First-principles data

| Formula | Symmetry | System | Method | Remark | Result |
|---|---|---|---|---|---|
| MgZn2O3 | P3m1 | [1-100] axis strained uniaxially by -1% | rigid-ion Morse (force field) | - | energy relative to the unstrained structure 0.352 meV atom⁻¹; uniaxial stress (tension positive) -0.949 GPa |
| CdSn3S4 | R-3m | [0001] axis strained uniaxially by -3% | DFT-PBE | - | energy relative to the unstrained structure 3.794 meV atom⁻¹; uniaxial stress (tension positive) -1.595 GPa |
| MgIr2O4 | Fd-3m | +3% biaxial strain in the (001) plane, other dimensions held | PET-OMAD-S (machine-learned potential) | - | energy relative to the unstrained structure 23.75 meV atom⁻¹; average in-plane normal stress (+ tensile, − compressive) 10.17 GPa |
| Pb2BiNbO6 | Amm2 | [001] axis strained uniaxially by -1% | DFT-PBE | - | energy relative to the unstrained structure 0.224 meV atom⁻¹; uniaxial stress (tension positive) -0.163 GPa |
| PbSn2C3 | P3m1 | -3% uniaxial strain along [0001], other dimensions held | SevenNet-0 (machine-learned potential) | - | energy relative to the unstrained structure 11.58 meV atom⁻¹; uniaxial stress (tension positive) -7.510 GPa |
| In2V2O3S3 | C2 | (001)-plane biaxial strain: -0.8% | CHGNet 0.3.0 (machine-learned potential) | - | energy relative to the unstrained structure 0.578 meV atom⁻¹; average in-plane normal stress (+ tensile, − compressive) -0.671 GPa |
| Li2AgSb | Cmcm | +1.6% biaxial strain in the (001) plane | PET-MAD-S 1.6 (machine-learned potential) | - | energy relative to the unstrained structure 1.659 meV atom⁻¹; average in-plane normal stress (+ tensile, − compressive) 0.779 GPa |
| Cd3SeTe2 | P3m1 | +1% uniaxial strain along [1-100] | DFT-PBEsol | doubtful: it includes the strain energy of another functional's geometry | energy relative to the unstrained structure 1.922 meV atom⁻¹ |
| 8H-SiC | P63mc | -0.5% uniaxial strain along [1-100] | DFT-PBE | - | energy relative to the unstrained structure 0.387 meV atom⁻¹; uniaxial stress (tension positive) -2.300 GPa |
| Ga3AlP4 | Amm2 | +1% biaxial strain in the (001) plane | PET-OMAD-S (machine-learned potential) | - | energy relative to the unstrained structure 1.484 meV atom⁻¹; average in-plane normal stress (+ tensile, − compressive) 1.164 GPa |
| W2MoO9 | P-3m1 | +3.6% biaxial strain in the (0001) plane, other dimensions held | MACE-MPA-0 (machine-learned potential) | - | energy relative to the unstrained structure 47.95 meV atom⁻¹; average in-plane normal stress (+ tensile, − compressive) 13.84 GPa |
| CoNiAl2 | Pm | -0.8% biaxial strain in the (001) plane | PET-OMat-S (machine-learned potential) | - | energy relative to the unstrained structure 1.517 meV atom⁻¹; average in-plane normal stress (+ tensile, − compressive) -2.513 GPa |
| WSSe | P-6m2 | (0001)-plane biaxial strain: +0.8% | PET-MAD-S 1.6+D3(BJ) (machine-learned potential) | - | energy relative to the unstrained structure 2.145 meV atom⁻¹; average in-plane normal stress (+ tensile, − compressive) 2.195 GPa |
| inverse spinel MgGa2O4 | Imma | -2.4% uniaxial strain along [010] | GFN1-xTB (tight binding) | - | energy relative to the unstrained structure 2.899 meV atom⁻¹; uniaxial stress (tension positive) -3.750 GPa |
| cubic SrNbO3 | - | ε_biax = +2.4% in the (001) plane, all other strains zero | DFT-PBE | doubtful | energy relative to the unstrained structure 17.80 meV atom⁻¹ |
| LiPt2Sn | P63/mmc | ε_biax = +1.5% in the (0001) plane, all other strains zero | DFT-r2SCAN | - | energy relative to the unstrained structure 7.597 meV atom⁻¹; average in-plane normal stress (+ tensile, − compressive) 4.523 GPa |
| Ta3NbN4O4 | Cm | ε_biax = -3% in the (100) plane, all other strains zero | DFT-r2SCAN | doubtful | energy relative to the unstrained structure 45.07 meV atom⁻¹ |
| zinc-blende InP | F-43m | +2.4% shear strain between [110] and [001] | DFT-PBEsol | - | energy relative to the unstrained structure 2.000 meV atom⁻¹; shear component of the stress tensor 1.053 GPa |
| GaAl4As5 | R3m | +0.5% biaxial strain in the (11-20) plane | DFT-PBEsol | - | energy relative to the unstrained structure 0.490 meV atom⁻¹; average in-plane normal stress (+ tensile, − compressive) 0.730 GPa |
| 2H-WSe2 | P63/mmc | +1.6% uniaxial strain along [1-100], other dimensions held | PBE+D3(BJ) | - | energy relative to the unstrained structure 2.894 meV atom⁻¹; uniaxial stress (tension positive) 3.070 GPa |
| SrBaHf2O6 | P4/mmm | -0.5% uniaxial strain along [110] | PET-OMAD-S (machine-learned potential) | - | energy relative to the unstrained structure 0.253 meV atom⁻¹; uniaxial stress (tension positive) -1.168 GPa |
| GaS | - | sheet, in-plane strain: +3%, biaxial | PET-MAD-S 1.6 (machine-learned potential) | - | energy relative to the unstrained structure 17.25 meV atom⁻¹; mean in-plane 2D stress (positive = tensile) 3.031 N/m |
| SnGe | C2/m | ε_biax = +2.25% in the (001) plane, all other strains zero | DFT-r2SCAN | doubtful: it includes the strain energy of another functional's geometry | energy relative to the unstrained structure 2.027 meV atom⁻¹ |
| PBr3 | P63 | (0001)-plane biaxial strain: +1% | rev-vdW-DF2 | - | energy relative to the unstrained structure 0.059 meV atom⁻¹; average in-plane normal stress (+ tensile, − compressive) 0.110 GPa |
| Na2LiAlH6 | Fm-3m | uniaxial [110] strain of +2%, laterally clamped | PET-OMAD-S (machine-learned potential) | - | energy relative to the unstrained structure 0.895 meV atom⁻¹; uniaxial stress (tension positive) 1.459 GPa |
| Al2PAs | R3m | [0001] axis strained uniaxially by +1.5% | GFN1-xTB (tight binding) | - | energy relative to the unstrained structure 1.658 meV atom⁻¹; uniaxial stress (tension positive) 1.645 GPa |
| Li2PdH4 | I4/mmm | -3% biaxial strain in the (001) plane | DFT-PBEsol | - | energy relative to the unstrained structure 5.827 meV atom⁻¹; average in-plane normal stress (+ tensile, − compressive) -3.222 GPa |
| Pb2ZrTiO6 | P4mm | uniaxial [100] strain of +1.5%, laterally clamped | PET-OMAD-S+D3(BJ) (machine-learned potential) | - | energy relative to the unstrained structure 2.102 meV atom⁻¹; uniaxial stress (tension positive) 3.411 GPa |
| NaH | Fm-3m | uniaxial [001] strain of +2.4%, laterally clamped | DFT-PBEsol | - | energy relative to the unstrained structure 0.961 meV atom⁻¹; uniaxial stress (tension positive) 1.030 GPa |
| PbSi5 | C2/m | +3% biaxial strain in the (010) plane, other dimensions held | DFT-PBEsol | - | energy relative to the unstrained structure 21.08 meV atom⁻¹; average in-plane normal stress (+ tensile, − compressive) 4.562 GPa |
| WMo7N8 | P2/m | [100] axis strained uniaxially by +1% | MACE-MPA-0 (machine-learned potential) | - | energy relative to the unstrained structure 1.617 meV atom⁻¹; uniaxial stress (tension positive) 5.179 GPa |
| HgMgSeTe | R3m | strained +4.5% in shear between [11-20] and [0001] | DFT-PBEsol | - | energy relative to the unstrained structure 2.148 meV atom⁻¹; shear component of the stress tensor 0.504 GPa |